Simulation summary

PBE0-D3(BJ)/SMD//B3LYP-D4 predicts that the aqueous cleavage of the Si-F bond of Si(OSiH3)2(OH)-F (a cluster model of fluorinated SiO2) by OH⁻ (3 further explicit waters, etchant at 1 mol/L, associative path) (remark: this method missed its lab check) has a Gibbs free energy of the reactant complex relative to the separated reactants at 25 °C of -28.6 kJ mol⁻¹, a G(TS1) − ΣG(isolated reactants) at 25 °C (Si–O bond formation and 2 H transfers) of 36.1 kJ mol⁻¹, a free energy of the adduct intermediate relative to the isolated reactants at 25 °C of -16.7 kJ mol⁻¹, a Gibbs free energy of TS2 (Si–F bond cleavage) relative to the separated reactants at 25 °C of -4.4 kJ mol⁻¹ and a product-complex free energy at 25 °C, referenced to the free reactants of -34.8 kJ mol⁻¹.
PBE0-D3(BJ)/SMD//B3LYP-D4 predicts that the aqueous cleavage of the Si-O bond of Si(OH)-O at a corner of the cage Si4O6, whose other corners bear H (a cluster model of SiO2) by acid hydrolysis with H3O⁺ (3 further explicit waters, etchant at 1 mol/L, associative path) (remark: this method missed its lab check; probably too high, as the hydronium must stay beside the bond) has a Gibbs free energy of the reactant complex relative to the separated reactants at 25 °C of 27.1 kJ mol⁻¹, a Gibbs free energy of the first transition state (Si-O bond formation) relative to the separated reactants at 25 °C of 68.6 kJ mol⁻¹, a free energy of the adduct intermediate relative to the isolated reactants at 25 °C of 56.9 kJ mol⁻¹, a relative Gibbs energy of TS2 at 25 °C (Si-O cleavage and 2 H transfers, separated reactants set to zero) of 66.0 kJ mol⁻¹ and a product-complex free energy at 25 °C, referenced to the free reactants of -30.1 kJ mol⁻¹.
LC-ωPBE-D3(BJ)/SMD//B3LYP-D4 gives the aqueous cleavage of the P-O bond of PO(OH)2-OPO(OH)2 (a cluster model of phosphosilicate glass) by HF with H3O⁺ (3 further explicit waters, etchant at 1 mol/L, its parts already together, associative path) (remark: this method missed its lab check) a Gibbs free energy of the reactant complex relative to the separated reactants at 25 °C of -14.1 kJ mol⁻¹, a G(TS1) − ΣG(isolated reactants) at 25 °C (P–F bond formation and 3 H transfers) of 61.2 kJ mol⁻¹, a Gibbs free energy of the first intermediate (adduct) relative to the separated reactants at 25 °C of 50.6 kJ mol⁻¹, a G(INT2, adduct) − G(separated reactants) at 25 °C of 22.7 kJ mol⁻¹, a Gibbs free energy change from the isolated reactants to the third transition state (coupled P-O cleavage and H transfer) at 25 °C of 35.1 kJ mol⁻¹ and a product-complex free energy at 25 °C, referenced to the free reactants of -31.5 kJ mol⁻¹.
ωB97M-V/C-PCM//B3LYP-D4 gives acid hydrolysis of the Si–N bond in SiH3-NHSiH3 (a cluster model of H-rich nitride or polysilazane) by H3O⁺ in aqueous solution (3 further explicit waters, etchant at 1 mol/L, associative path) (remark: this method missed its lab check) a Gibbs free energy of the reactant complex relative to the separated reactants at 25 °C of 26.2 kJ mol⁻¹, a free energy of the adduct intermediate relative to the isolated reactants at 25 °C of 4.7 kJ mol⁻¹ and a product-complex free energy at 25 °C, referenced to the free reactants of -33.3 kJ mol⁻¹.
DLPNO-CCSD(T)/CBS//B3LYP-D4 plus ωB97M-V/SMD solvation predicts that the hydrolytic cleavage of the Si-C bond in aqueous Si(OSiH3)3-CH3 (a cluster representing a low-k OSG dielectric) (3 further explicit waters, in pure water, associative path) (remark: this method missed its lab check) has a Gibbs free energy of the reactant complex relative to the separated reactants at 25 °C of 29.9 kJ mol⁻¹, a G(TS1) − ΣG(isolated reactants) at 25 °C (Si–O bond formation and 2 H transfers) of 132.0 kJ mol⁻¹, a free energy of the second transition state (Si–C bond breaking and hydrogen transfer) relative to the isolated reactants at 25 °C of 220.9 kJ mol⁻¹ and a product-complex free energy at 25 °C, referenced to the free reactants of -64.7 kJ mol⁻¹.
PBE0-D3(BJ)/SMD//B3LYP-D4 predicts that the aqueous cleavage of the Si-O bond of Si(OH)2F-OSiH3 (a cluster model of SiO2) by HF with H3O⁺ (3 further explicit waters, etchant at 1 mol/L, its parts already together, associative path) (remark: this method missed its lab check) has a Gibbs free energy of the reactant complex relative to the separated reactants at 25 °C of 20.3 kJ mol⁻¹, a Gibbs energy of activation for TS1 measured from the separated reactants (Si-F formation and H transfer, 25 °C) of 58.4 kJ mol⁻¹, a Gibbs free energy of the first intermediate (adduct) relative to the separated reactants at 25 °C of 34.8 kJ mol⁻¹, a G(INT2, adduct) − G(separated reactants) at 25 °C of 35.2 kJ mol⁻¹, a Gibbs free energy of TS3 (Si-O bond cleavage) relative to the separated reactants at 25 °C of 45.1 kJ mol⁻¹ and a product-complex free energy at 25 °C, referenced to the free reactants of 17.4 kJ mol⁻¹.
r2SCAN-D4/SMD//B3LYP-D4 gives the aqueous cleavage of the Si-N bond of SiCl(OH)2-NHSiH3 (a cluster model of nitride with leftover Cl) by OH⁻ (3 further explicit waters, etchant at 1 mol/L, associative path) (remark: this method missed its lab check) a Gibbs free energy of the reactant complex relative to the separated reactants at 25 °C of -26.8 kJ mol⁻¹, a Gibbs energy of activation for TS1 measured from the separated reactants (Si-O formation and H transfer, 25 °C) of 34.9 kJ mol⁻¹, a free energy of the adduct intermediate relative to the isolated reactants at 25 °C of -23.1 kJ mol⁻¹, a relative Gibbs energy of TS2 at 25 °C (Si-N cleavage and 2 H transfers, separated reactants set to zero) of 35.7 kJ mol⁻¹ and a product-complex free energy at 25 °C, referenced to the free reactants of -57.3 kJ mol⁻¹.
ωB97M-V/C-PCM//B3LYP-D4 predicts that the aqueous cleavage of the Si-O bond of SiF3-OAs(OH)2 (a cluster model of arsenic-doped oxide) by water (helped by H3PO4) (3 further explicit waters, etchant at 1 mol/L, associative path) (remark: this method missed its lab check) has a Gibbs free energy of the reactant complex relative to the separated reactants at 25 °C of 38.1 kJ mol⁻¹, a Gibbs free energy of the first transition state (Si-O bond formation) relative to the separated reactants at 25 °C of 25.8 kJ mol⁻¹, a Gibbs free energy of the first intermediate (adduct) relative to the separated reactants at 25 °C of 15.0 kJ mol⁻¹, a TS2 free energy referenced to the free reactants (H-transfer step, T = 25 °C) of 49.3 kJ mol⁻¹, a G(INT2, adduct) − G(separated reactants) at 25 °C of 16.0 kJ mol⁻¹ and a free energy of the H-transfer transition state TS3 relative to the isolated reactants at 25 °C of 43.5 kJ mol⁻¹.
r2SCAN-D4/SMD//B3LYP-D4 predicts that the aqueous cleavage of the Si-N bond of Si(NH2)2(OH)-N(SiH3)2 (a cluster model of silicon nitride) by OH⁻ (3 further explicit waters, etchant at 1 mol/L, associative path) (remark: this method missed its lab check) has a Gibbs free energy of the reactant complex relative to the separated reactants at 25 °C of -11.7 kJ mol⁻¹, a Gibbs free energy of the first transition state (Si-O bond formation) relative to the separated reactants at 25 °C of 48.5 kJ mol⁻¹, a free energy of the adduct intermediate relative to the isolated reactants at 25 °C of 21.3 kJ mol⁻¹, a Gibbs free energy of TS2 (Si–N bond cleavage) relative to the separated reactants at 25 °C of 44.7 kJ mol⁻¹ and a product-complex free energy at 25 °C, referenced to the free reactants of -30.6 kJ mol⁻¹.
ωB97M-V/C-PCM//B3LYP-D4 gives the HF-promoted aqueous hydrolysis of the Si-Si bond of Si(OH)3-SiH3 (Si cluster model) (3 further explicit waters, etchant at 1 mol/L, associative path) (remark: this method missed its lab check) a Gibbs free energy of the reactant complex relative to the separated reactants at 25 °C of 21.9 kJ mol⁻¹, a free energy of the adduct intermediate relative to the isolated reactants at 25 °C of 66.8 kJ mol⁻¹, a Gibbs energy at 25 °C of the second activated complex (Si–Si bond scission and 5 hydrogen transfers) taking the separated reactants as zero of 112.4 kJ mol⁻¹ and a product-complex free energy at 25 °C, referenced to the free reactants of -92.5 kJ mol⁻¹.
ωB97M-V/C-PCM//B3LYP-D4 gives HF-induced splitting of SiF3-OSi(OSiH3)3 (SiO2 model cluster) at its Si–O bond with H3O⁺ as co-reactant under aqueous conditions (3 further explicit waters, etchant at 1 mol/L, its parts already together, associative path) (remark: this method missed its lab check) a Gibbs free energy of the reactant complex relative to the separated reactants at 25 °C of 43.1 kJ mol⁻¹, a Gibbs energy of activation for TS1 measured from the separated reactants (Si-F formation and H transfer, 25 °C) of 57.8 kJ mol⁻¹, a Gibbs free energy of the first intermediate (adduct) relative to the separated reactants at 25 °C of 57.1 kJ mol⁻¹, a ΔG_TS2 relative to the free reactants (Si-O bond forming, T = 25 °C) of 62.4 kJ mol⁻¹, a G(INT2, adduct) − G(separated reactants) at 25 °C of 54.5 kJ mol⁻¹ and a Gibbs energy ΔG at 25 °C of the third intermediate (an adduct) referenced to infinitely separated reactants of 45.9 kJ mol⁻¹.
r2SCAN-D4/SMD//B3LYP-D4 gives the oxidation of the Si–Si bond in the silicon cluster model Si(SiH3)2F–SiH3 by aqueous peracetic acid (3 further explicit waters, etchant at 1 mol/L, multistep oxidation) (remark: this method missed its lab check) a Gibbs free energy of the reactant complex relative to the separated reactants at 25 °C of 25.9 kJ mol⁻¹, a free energy of the adduct intermediate relative to the isolated reactants at 25 °C of 38.3 kJ mol⁻¹, a Gibbs free energy change from the free reactants to the second transition state (Si–O bond forms as the Si–Si and O–O bonds break, with 2 hydrogen transfers) at 25 °C of 36.2 kJ mol⁻¹ and a product-complex free energy at 25 °C, referenced to the free reactants of -480.6 kJ mol⁻¹.
DLPNO-CCSD(T)/CBS//B3LYP-D4 plus ωB97M-V/SMD solvation gives aqueous-phase scission of the silicon–nitrogen bond in Si(CH3)(OH)2-NHSiH3 (a molecular model for SiCN) by the F⁻ ion (3 further explicit waters, etchant at 1 mol/L, associative path) (remark: this method missed its lab check) a Gibbs free energy of the reactant complex relative to the separated reactants at 25 °C of 28.1 kJ mol⁻¹, a Gibbs free energy of the first transition state (Si-F bond formation) relative to the separated reactants at 25 °C of 59.0 kJ mol⁻¹, a Gibbs free energy of the first intermediate (adduct) relative to the separated reactants at 25 °C of 50.6 kJ mol⁻¹, a TS2 free energy referenced to the free reactants (H-transfer step, T = 25 °C) of 81.9 kJ mol⁻¹, a G(INT2, adduct) − G(separated reactants) at 25 °C of 74.2 kJ mol⁻¹ and a product-complex free energy at 25 °C, referenced to the free reactants of -0.1 kJ mol⁻¹.
PBE0-D3(BJ)/SMD//B3LYP-D4 predicts that HF2⁻-mediated Ge–O bond scission in the GeO2 model cluster GeF3-OGe(OH)3 in water (3 further explicit waters, etchant at 1 mol/L, associative path) (remark: this method missed its lab check) has a Gibbs free energy of the reactant complex relative to the separated reactants at 25 °C of 12.6 kJ mol⁻¹, a Gibbs free energy of the first intermediate (adduct) relative to the separated reactants at 25 °C of -54.1 kJ mol⁻¹, a ΔG_TS2 relative to the free reactants (Ge-O bond forming, T = 25 °C) of -44.1 kJ mol⁻¹, a G(INT2, adduct) − G(separated reactants) at 25 °C of -70.7 kJ mol⁻¹, a ΔG‡(TS3) relative to separated reactants (Ge–O scission + 3 H transfers, 25 °C) of -38.8 kJ mol⁻¹ and a product-complex free energy at 25 °C, referenced to the free reactants of -88.2 kJ mol⁻¹.
PBE0-D3(BJ)/SMD//B3LYP-D4 predicts that Si-Sn bond oxidation in SiGeSn (modeled as a SiF3-SnH3 cluster) by peracetic acid (PAA) in aqueous solution (3 further explicit waters, etchant at 1 mol/L, multistep oxidation) (remark: this method missed its lab check) has a Gibbs free energy of the reactant complex relative to the separated reactants at 25 °C of 31.4 kJ mol⁻¹, a G(TS1) − ΣG(isolated reactants) at 25 °C (Si–O bond formation and 2 H transfers) of 34.3 kJ mol⁻¹, a free energy of the adduct intermediate relative to the isolated reactants at 25 °C of 19.1 kJ mol⁻¹, a Gibbs energy of the second transition state relative to the separated reactants (Sn-O forms, Si-Sn breaks, O-O breaks and 2 H transfers, 25 °C) of 27.1 kJ/mol and a product-complex free energy at 25 °C, referenced to the free reactants of -450.6 kJ mol⁻¹.
DLPNO-CCSD(T)/CBS//B3LYP-D4 plus ωB97M-V/SMD solvation predicts that Si-O bond breaking by HF(aq) in SiO2 modeled as a Si(OSiH3)F2-OSiH3 cluster (2 further explicit waters, etchant at 1 mol/L, associative path) (remark: this method missed its lab check) has a Gibbs free energy of the reactant complex relative to the separated reactants at 25 °C of 30.4 kJ mol⁻¹, a Gibbs energy of activation for TS1 measured from the separated reactants (Si-F formation and H transfer, 25 °C) of 54.8 kJ mol⁻¹, a Gibbs free energy of the first intermediate (adduct) relative to the separated reactants at 25 °C of 48.6 kJ mol⁻¹, a G(INT2, adduct) − G(separated reactants) at 25 °C of 41.4 kJ mol⁻¹ and a product-complex free energy at 25 °C, referenced to the free reactants of 54.9 kJ mol⁻¹.
PBE0-D3(BJ)/SMD//B3LYP-D4 gives the aqueous cleavage of the Si-O bond of Si-OH at a corner of the cage Si4O6, whose other corners bear H (a cluster model of SiO2) by HF (3 further explicit waters, etchant at 1 mol/L, associative path) (remark: this method missed its lab check) a Gibbs free energy of the reactant complex relative to the separated reactants at 25 °C of 19.2 kJ mol⁻¹, a Gibbs free energy of the first transition state (Si-F bond formation) relative to the separated reactants at 25 °C of 43.8 kJ mol⁻¹, a Gibbs free energy of the first intermediate (adduct) relative to the separated reactants at 25 °C of 26.0 kJ mol⁻¹, a TS2 free energy referenced to the free reactants (H-transfer step, T = 25 °C) of 26.7 kJ mol⁻¹, a G(INT2, adduct) − G(separated reactants) at 25 °C of 19.7 kJ mol⁻¹ and a TS3 free energy referenced to the free reactants (Si-O bond making, 25 °C) of 39.5 kJ mol⁻¹.
ωB97M-V/C-PCM//B3LYP-D4 predicts that the aqueous cleavage of the Si-O bond of Si(CH3)3-OSiH3 (a cluster model of a low-k organosilicate) by NH2OH (by its O) (3 further explicit waters, etchant at 1 mol/L, associative path) (remark: this method missed its lab check) has a Gibbs free energy of the reactant complex relative to the separated reactants at 25 °C of 38.6 kJ mol⁻¹, a Gibbs free energy of the first transition state (Si-O bond formation) relative to the separated reactants at 25 °C of 111.3 kJ mol⁻¹, a free energy of the adduct intermediate relative to the isolated reactants at 25 °C of 101.0 kJ mol⁻¹, a Gibbs free energy of TS2 (Si–O bond cleavage) relative to the separated reactants at 25 °C of 131.9 kJ mol⁻¹ and a product-complex free energy at 25 °C, referenced to the free reactants of 55.1 kJ mol⁻¹.
ωB97M-V/C-PCM//B3LYP-D4 gives rupture of the Si–O bond of Si(OSiH3)2F-OSiH3 (a molecular model of SiO2) by H2PO4⁻-assisted water attack in aqueous medium (3 further explicit waters, etchant at 1 mol/L, associative path) (remark: this method missed its lab check) a Gibbs free energy of the reactant complex relative to the separated reactants at 25 °C of 24.9 kJ mol⁻¹, a Gibbs free energy of the first transition state (Si-O bond formation) relative to the separated reactants at 25 °C of 48.8 kJ mol⁻¹, a Gibbs free energy of the first intermediate (adduct) relative to the separated reactants at 25 °C of 44.6 kJ mol⁻¹, a TS2 free energy referenced to the free reactants (H-transfer step, T = 25 °C) of 37.9 kJ mol⁻¹, a G(INT2, adduct) − G(separated reactants) at 25 °C of 34.9 kJ mol⁻¹ and a Gibbs energy ΔG at 25 °C of the third intermediate (an adduct) referenced to infinitely separated reactants of 50.2 kJ mol⁻¹.
DLPNO-CCSD(T)/CBS//B3LYP-D4 plus ωB97M-V/SMD solvation gives Si-Si bond cleavage in SiH2(OH)-Si(OH)3 (a cluster model of silicon) by OH⁻ in aqueous solution (3 further explicit waters, etchant at 1 mol/L, associative path) (remark: this method missed its lab check) a Gibbs free energy of the reactant complex relative to the separated reactants at 25 °C of -17.0 kJ mol⁻¹, a G(TS1) − ΣG(isolated reactants) at 25 °C (Si–O bond formation and 2 H transfers) of 20.7 kJ mol⁻¹, a Gibbs free energy of the first intermediate (adduct) relative to the separated reactants at 25 °C of 7.7 kJ mol⁻¹, a relative Gibbs energy of TS2 (Si-Si cleavage, 25 °C, separated reactants = 0) of 39.2 kJ mol⁻¹, a Gibbs free energy of the second intermediate (bond cleaved, new group on the central atom) relative to the separated reactants at 25 °C of 11.6 kJ mol⁻¹ and a free energy of the H-transfer transition state TS3 relative to the isolated reactants at 25 °C of 14.9 kJ mol⁻¹.
ωB97M-V/SMD//B3LYP-D4 gives the Si–N bond-breaking reaction between HCl and Si(OH)3-N(SiH3)2 (silicon nitride in the cluster approximation) under aqueous conditions (3 further explicit waters, etchant at 1 mol/L, its parts already together, direct path with no adduct) (remark: this method missed its lab check) a Gibbs free energy of the reactant complex relative to the separated reactants at 25 °C of 15.0 kJ mol⁻¹, a ΔG_TS vs. isolated reactants (Si–Cl formation + Si–N scission, T = 25 °C) of 55.0 kJ mol⁻¹ and a product-complex free energy at 25 °C, referenced to the free reactants of 21.4 kJ mol⁻¹.
r2SCAN-D4/SMD//B3LYP-D4 gives water-induced Ga–N bond scission in aqueous GaCl2(H2O)-NH2 (a molecular model of GaN) (3 further explicit waters, in pure water, hydrolysis) (remark: this method missed its lab check; includes the metal's uptake of water; the metal may hold too few waters) a Gibbs free energy of the reactant complex relative to the separated reactants at 25 °C of 11.7 kJ mol⁻¹, a Gibbs free energy of activation for Ga–N bond cleavage at 25 °C relative to the separated reactants of 45.2 kJ mol⁻¹ and a product-complex free energy at 25 °C, referenced to the free reactants of -3.1 kJ mol⁻¹.
LC-ωPBE-D3(BJ)/SMD//B3LYP-D4 predicts that the aqueous cleavage of the Si-O bond of Si(OH)-O at a bridgehead of the cage Si(OSiH2O)3SiH (a cluster model of SiO2) by HF with H3O⁺ (3 further explicit waters, etchant at 1 mol/L, its parts already together, associative path) (remark: this method missed its lab check) has a Gibbs free energy of the reactant complex relative to the separated reactants at 25 °C of 33.9 kJ mol⁻¹, a Gibbs energy of activation for TS1 measured from the separated reactants (Si-F formation and H transfer, 25 °C) of 73.8 kJ mol⁻¹, a free energy of the adduct intermediate relative to the isolated reactants at 25 °C of 53.1 kJ mol⁻¹, a ΔG(separated reactants → TS2) for Si–O bond cleavage with transfer of hydrogen at 25 °C of 55.4 kJ mol⁻¹ and a product-complex free energy at 25 °C, referenced to the free reactants of 9.3 kJ mol⁻¹.
ωB97M-V/SMD//B3LYP-D4 gives aqueous-phase scission of the silicon–oxygen bond in SiF3-OSi(OH)F2 (a molecular model for SiO2) by the F⁻ ion (3 further explicit waters, etchant at 1 mol/L, associative path) (remark: this method missed its lab check) a Gibbs free energy of the reactant complex relative to the separated reactants at 25 °C of 5.1 kJ mol⁻¹, a Gibbs free energy of the first intermediate (adduct) relative to the separated reactants at 25 °C of -37.4 kJ mol⁻¹, a ΔG(TS2, Si–F formation + H transfer) vs. separated reactants at 25 °C of 1.5 kJ mol⁻¹, a G(INT2, adduct) − G(separated reactants) at 25 °C of -2.9 kJ mol⁻¹, a Gibbs energy ΔG at 25 °C of the third intermediate (an adduct) referenced to infinitely separated reactants of -24.5 kJ mol⁻¹ and a product-complex free energy at 25 °C, referenced to the free reactants of -44.6 kJ mol⁻¹.
LC-ωPBE-D3(BJ)/SMD//B3LYP-D4 predicts that the aqueous cleavage of the Si-O bond of Si(OSiH3)(OH)2-OH (a cluster model of SiO2) by HF with H3O⁺ (3 further explicit waters, etchant at 1 mol/L, its parts already together, associative path) (remark: this method missed its lab check) has a Gibbs free energy of the reactant complex relative to the separated reactants at 25 °C of 30.3 kJ mol⁻¹, a G(TS1) − ΣG(isolated reactants) at 25 °C (Si–F bond formation and 3 H transfers) of 69.5 kJ mol⁻¹, a free energy of the adduct intermediate relative to the isolated reactants at 25 °C of 22.1 kJ mol⁻¹, a Gibbs free energy of TS2 (Si–O bond cleavage) relative to the separated reactants at 25 °C of 32.9 kJ mol⁻¹ and a product-complex free energy at 25 °C, referenced to the free reactants of -2.9 kJ mol⁻¹.
ωB97M-V/SMD//B3LYP-D4 predicts that acidic Ge–O hydrolysis (cluster: Ge(OH)F2-OGe(OH)3, model for: GeO2, etchant: aq. H3O⁺) (3 further explicit waters, etchant at 1 mol/L, associative path) (remark: this method missed its lab check; probably too high, as the hydronium must stay beside the bond) has a Gibbs free energy of the reactant complex relative to the separated reactants at 25 °C of 31.4 kJ mol⁻¹, a Gibbs free energy of the first transition state (Ge-O bond formation) relative to the separated reactants at 25 °C of 45.1 kJ mol⁻¹, a Gibbs free energy of the first intermediate (adduct) relative to the separated reactants at 25 °C of 22.6 kJ mol⁻¹, a ΔG_TS2 relative to the free reactants (Ge-O bond forming, T = 25 °C) of 52.4 kJ mol⁻¹, a G(INT2, adduct) − G(separated reactants) at 25 °C of 14.4 kJ mol⁻¹ and a Gibbs energy ΔG at 25 °C of the third intermediate (an adduct) referenced to infinitely separated reactants of 18.0 kJ mol⁻¹.
r2SCAN-D4/SMD//B3LYP-D4 predicts that the splitting of the silicon model compound Si(OH)3-SiH3 at the Si-Si bond by the F⁻ anion in water (no further explicit waters, etchant at 1 mol/L, associative path) (remark: this method missed its lab check; with so few waters the separated reactants lie too high, so the etchant seems too reactive) has a Gibbs free energy of the reactant complex relative to the separated reactants at 25 °C of -54.5 kJ mol⁻¹, a Gibbs free energy of the first transition state (Si-F bond formation) relative to the separated reactants at 25 °C of -30.1 kJ mol⁻¹, a Gibbs free energy of the first intermediate (adduct) relative to the separated reactants at 25 °C of -55.3 kJ mol⁻¹, a relative Gibbs energy of TS2 (Si-Si cleavage, 25 °C, separated reactants = 0) of -46.3 kJ mol⁻¹, a Gibbs free energy of the second intermediate (bond cleaved, new group on the central atom) relative to the separated reactants at 25 °C of -62.9 kJ mol⁻¹ and a free energy of the H-transfer transition state TS3 relative to the isolated reactants at 25 °C of -68.7 kJ mol⁻¹.
LC-ωPBE-D3(BJ)/SMD//B3LYP-D4 gives aqueous-phase scission of the silicon–oxygen bond in Si(OH)3-OSiH3 (a molecular model for SiO2) by the F⁻ ion (3 further explicit waters, etchant at 1 mol/L, associative path) (remark: this method missed its lab check) a Gibbs free energy of the reactant complex relative to the separated reactants at 25 °C of 13.4 kJ mol⁻¹, a Gibbs free energy of the first transition state (Si-F bond formation) relative to the separated reactants at 25 °C of 44.3 kJ mol⁻¹, a free energy of the adduct intermediate relative to the isolated reactants at 25 °C of 34.0 kJ mol⁻¹, a Gibbs free energy of TS2 (Si–O bond cleavage) relative to the separated reactants at 25 °C of 68.0 kJ mol⁻¹ and a product-complex free energy at 25 °C, referenced to the free reactants of 33.0 kJ mol⁻¹.
PBE0-D3(BJ)/SMD//B3LYP-D4 gives the aqueous oxidation of the Si-Si bond of Si(OH)3-SiH3 (a cluster model of silicon) by H2O2 with HCl (3 further explicit waters, etchant at 1 mol/L, its parts already together, multistep oxidation) (remark: this method missed its lab check) a Gibbs free energy of the reactant complex relative to the separated reactants at 25 °C of 1.1 kJ mol⁻¹, a Gibbs free energy of the first transition state (Si-O bond formation) relative to the separated reactants at 25 °C of 62.0 kJ mol⁻¹, a Gibbs free energy of the first intermediate (adduct) relative to the separated reactants at 25 °C of 53.1 kJ mol⁻¹, a TS2 free energy referenced to the free reactants (H-transfer step, T = 25 °C) of 53.6 kJ mol⁻¹, a G(INT2, adduct) − G(separated reactants) at 25 °C of 53.1 kJ mol⁻¹ and a Gibbs energy of the third transition state relative to the separated reactants (Si-O forms, Si-Si breaks, O-O breaks and H transfer, 25 °C) of 74.7 kJ/mol.
r2SCAN-D4/SMD//B3LYP-D4 gives the Si–H bond-breaking reaction of silicon with HF in aqueous media (cluster model: Si(SiH3)3–H) (3 further explicit waters, etchant at 1 mol/L, direct path with no adduct) (remark: this method missed its lab check) a Gibbs free energy of the reactant complex relative to the separated reactants at 25 °C of 31.6 kJ mol⁻¹, a Gibbs energy of activation Δ‡G from separated reactants (silicon–fluorine bond formation, silicon–hydrogen bond cleavage and 4 hydrogen transfers, T = 25 °C) of 97.0 kJ mol⁻¹ and a product-complex free energy at 25 °C, referenced to the free reactants of -11.9 kJ mol⁻¹.
r2SCAN-D4/SMD//B3LYP-D4 gives the reaction Si(OSiH3)3-OH + HF + HCl (aq, Si-O cleavage, SiO2 cluster model) (3 further explicit waters, etchant at 1 mol/L, its parts already together, associative path) (remark: this method missed its lab check) a Gibbs free energy of the reactant complex relative to the separated reactants at 25 °C of 20.4 kJ mol⁻¹, a Gibbs energy of activation for TS1 measured from the separated reactants (Si-F formation and H transfer, 25 °C) of 61.8 kJ mol⁻¹, a Gibbs free energy of the first intermediate (adduct) relative to the separated reactants at 25 °C of 42.6 kJ mol⁻¹, a G(INT2, adduct) − G(separated reactants) at 25 °C of 43.6 kJ mol⁻¹, a Gibbs energy ΔG at 25 °C of the third intermediate (an adduct) referenced to infinitely separated reactants of 40.7 kJ mol⁻¹ and a ΔG_IM4 relative to the sum of the isolated reactants (adduct, T = 25 °C) of 36.8 kJ mol⁻¹.
r2SCAN-D4/SMD//B3LYP-D4 gives the aqueous cleavage of the Si-O bond of Si(OH)3-OSi(OH)3 (a cluster model of SiO2) by F⁻ (2 further explicit waters, etchant at 1 mol/L, associative path) (remark: this method missed its lab check) a Gibbs free energy of the reactant complex relative to the separated reactants at 25 °C of -32.4 kJ mol⁻¹, a Gibbs free energy of the first transition state (Si-F bond formation) relative to the separated reactants at 25 °C of 7.4 kJ mol⁻¹, a free energy of the adduct intermediate relative to the isolated reactants at 25 °C of -10.1 kJ mol⁻¹, a Gibbs free energy of TS2 (Si–O bond cleavage) relative to the separated reactants at 25 °C of 28.0 kJ mol⁻¹ and a product-complex free energy at 25 °C, referenced to the free reactants of -2.2 kJ mol⁻¹.